{"compound": "the gas-phase reaction [LaCl3]2 → 2 LaCl3", "method": "r2SCAN-D4//PBE0-D3(BJ)", "remark": "not checked against measurements", "dissociation enthalpy ΔH at 298 K [kJ mol⁻¹]": 184.0}
{"compound": "4H-SiC", "space_group": "P63mc", "system": "Cl on C's site next to interstitial H, 4H polytype, charge +1, spin 1/2, on the quasi-cubic site of C, about C1 symmetry, nucleus: Si with 4 C at 1.87 to 1.90 Å, 3.31 Å from the atom with the most spin", "method": "PBEsol on HSE06 geometries", "remark": "the isotropic part lacks core polarization", "isotropic hyperfine constant a(²⁹Si) [MHz]": -62.9, "²⁹Si anisotropic HFCC A_aniso (A∥ = A_iso + 2A_aniso) [MHz]": -2.22}
{"compound": "the reaction Ti(NH3)Cp2* → TiCp2* + NH3* on N/Ti-terminated TiN(100)", "method": "harmonic transition-state theory on rev-vdW-DF2", "remark": "this method missed its lab check on barriers; the barrier may be far too high, as the path may not begin at the reactant's lowest pose", "base-10 logarithm of the forward reaction rate constant in s⁻¹ at 200 °C": 5.0, "base-10 logarithm of the forward reaction rate constant in s⁻¹ at 300 °C": 6.6, "base-10 logarithm of the forward reaction rate constant in s⁻¹ at 400 °C": 7.7, "log10 of the reverse reaction rate per site in s⁻¹ at unit coverages and 300 °C": 5.1}
{"compound": "restructured bare (010) surface of β-Ga2O3 following adsorption of 20.4 hydrogen atoms per square nanometer", "system": "removal of one surface atom as H2O(g), periodic surface cell, 1.37 nm² in area", "method": "rev-vdW-DF2//r2SCAN+rVV10", "remark": "not checked against measurements; a rebuilt layer, which a real surface needn't reach; an upper bound", "E_removal (easiest site found, any ligands from the surface) [eV]": 0.58}
{"compound": "a shorted capacitor of wurtzite Al0.67Sc0.33N (0001) between N-ended VN(111) electrodes", "system": "8 cation planes thick, ordered alloy with zigzag chains of the rarer cation, rock-salt VN strained to fit the film, abrupt single-domain model", "method": "RPBE on r2SCAN+rVV10 geometries", "remark": "the same calculation in r2SCAN+rVV10 missed its lab check; an electrode reconstructed; sensitive to spin; includes any change in the interface's bonding", "electron barrier with polarization pointing away from the electrode minus that with it pointing toward the electrode [eV]": 0.06}
{"compound": "RhAl (rhodium aluminide)", "space_group": "No. 221", "system": "self-supporting film (orientation (110), thickness 4 nm), 19-monolayer film, J ∥ [001], 300 K", "method": "RPBE on rescaled r2SCAN geometries", "remark": "not checked against measurements", "width-normalized ballistic conductance at ΔEF = -0.2 eV [G₀/nm]": 21.8, "width-normalized ballistic conductance at ΔEF = -0.1 eV [G₀/nm]": 23.8, "width-normalized ballistic conductance at ΔEF = +0.1 eV [G₀/nm]": 27.6, "width-normalized ballistic conductance at ΔEF = +0.2 eV [G₀/nm]": 32.4}
{"compound": "a Si dangling bond (backed by two N and one O) near the interface of Si4O5N2 on Si(001)", "system": "1.9 Å into the amorphous Si4O5N2 from interface 1, total charge 0, reaction: Si• + H2 → Si-H + H", "method": "r2SCAN+rVV10", "remark": "one path at one site in one model; not checked against measurements", "EIS relative to neutral DB + H2(g) [eV]": -0.13, "saddle-point energy relative to the neutral dangling bond and H2 at infinite separation [eV]": 0.48, "EFS relative to neutral DB + H2(g) [eV]": 0.37, "ΔE of reaction, isolated reactants to isolated products [eV]": 0.54}
{"compound": "zircon-type hafnium silicate", "system": "missing Si atom, charge -1, spin 1/2, about C1 symmetry, nucleus: Hf with 8 O at 1.97 to 2.40 Å, 3.2 Å from the atom with the most spin", "method": "r2SCAN on HSE06 geometries", "remark": "the isotropic part lacks core polarization", "isotropic hyperfine coupling constant of ¹⁷⁷Hf [MHz]": -6.19, "¹⁷⁷Hf anisotropic hyperfine parameter b (A∥ = a + 2b) [MHz]": -0.23}
{"compound": "SiClCH2CHCH2(ads) → CH2CHCH2(ads) + SiCl(ads) on CoSi2(111) with Si termination", "method": "harmonic transition-state theory on r2SCAN+rVV10//rev-vdW-DF2", "remark": "the same calculation in rev-vdW-DF2 missed its lab check on barriers", "base-10 logarithm of the forward reaction rate constant in s⁻¹ at 200 °C": 0.8, "base-10 logarithm of the forward reaction rate constant in s⁻¹ at 300 °C": 3.2, "base-10 logarithm of the forward reaction rate constant in s⁻¹ at 400 °C": 4.9, "log10 of the reverse reaction rate per site in s⁻¹ at unit coverages and 300 °C": 1.3}
{"compound": "GaN (gallium nitride)", "system": "F replacing N complexed with Sn replacing Ga, in the q = +1 charge state", "method": "r2SCAN", "remark": "such values missed their lab check", "initial-state chemical shift of the nitrogen 1s binding energy, referenced to the perfect host, for the atom with the 3rd highest value among 3 distinct kinds located 3.1 Å from the centre of the defect [eV]": 0.26, "ΔEB(N 1s) relative to the perfect crystal (initial state, mean of 2 atoms 3.1 Å from the defect centre, 2nd highest value among 3 kinds of site there) [eV]": 0.34, "nitrogen 1s initial-state core-level shift (CLS) in binding energy with respect to the pristine crystal, for the one atom with the highest value among 3 inequivalent types 3.1 Å from the center of the defect [eV]": 0.68, "N 1s ΔBE (initial state, defective minus perfect crystal, 4-atom average at 3.2 Å from the defect center) [eV]": 0.62, "N 1s ΔBE (initial state, defective minus perfect crystal, 2-atom average at 3.4 Å from the defect center) [eV]": 0.43, "N 1s ΔBE (initial state, defective minus perfect crystal, 2-atom average at 3.5 Å from the defect center) [eV]": 0.34}
{"compound": "free-standing (100) slab of polar orthorhombic (Pca21) ZrO2 with 6 cation layers", "system": "polar along c, each face carrying 2 HF per 26 Å² surface cell", "method": "LDA on r2SCAN+rVV10 geometries", "remark": "not checked against measurements", "surface energy per unit area (mean of both faces, relative to the crystal and free HF at 0 K) [J m-2]": -1.04, "relative energy (references: bulk monoclinic P21/c and free HF, 0 K) [meV per cation]": -237.5, "E_rel of the parent crystal (reference: bulk monoclinic P21/c) [meV per cation]": 40.1, "[E(slab + n HF) − E(bare slab) − n E(HF)]/n [eV]": -2.228}
{"compound": "hydroxylated (-111) surface of monoclinic HfO2 with 2.3 terminal and 2.3 bridging OH groups per nm²", "system": "C atom (in C2H3O2; bonded to 2 O and C) of reacted acetic acid (split into C2H3O2 (on Hf) and H (on O)), θ = 0.76 nm⁻²", "method": "HSE06 ΔSCF on r2SCAN+rVV10 geometries", "remark": "its lab check passed, but had no case like this; other products may be lower; less sure, as electrons probably drifted into a level that the hole pulls down", "C 1s XPS binding energy referred to the vacuum level of the surface before adsorption and calibrated to a single measured peak [eV]": 294.27}
{"compound": "gaseous MgO", "system": "name: magnesium monoxide", "method": "ωB97M-V//ωB97X-D3(BJ)", "remark": "not checked against measurements", "vertical detachment energy of the anion [eV]": 1.69}
{"compound": "rutile TiO2", "space_group": "P42/mnm", "system": "Ru on Ti's site, with the pure elements as reservoirs", "method": "HSE06", "remark": "a hybrid suits this metal reservoir poorly; not checked against measurements", "E_form at the VBM (q = 0) [eV]": 6.56, "E_form at the VBM (q = -1) [eV]": 8.71, "E_form at the VBM (q = -2) [eV]": 11.44}
{"compound": "gaseous MoCl5(OMe2)⁺", "system": "singlet, cation of: pentachloro(dimethyl ether)molybdenum", "method": "ωB97X-D3(BJ)", "center-to-ligand d_min(Mo–Cl) [Å]": 2.157, "maximum Mo–Cl distance (central atom to ligand) [Å]": 2.230, "distance between the molybdenum and oxygen atoms [Å]": 2.268, "smallest chlorine–molybdenum–chlorine angle [degrees]": 88, "largest Cl–Mo–Cl bond angle [degrees]": 165, "smallest ∠(Cl–Mo–O) [degrees]": 81}
{"compound": "α-quartz SiO2", "space_group": "P3221", "system": "B on Si's site next to interstitial H, net spin 1 μB at charge -1 and 0 μB at charge -2", "method": "r2SCAN", "remark": "one charge is never the lowest (negative U); it has rearranged away from the named sites; the pair isn't bound at some charges", "configuration coordinate displacement ΔQ for the -1/-2 transition [amu^½ Å]": 4.20, "maximum ionic displacement between the -1 and -2 charge states [Å]": 0.63}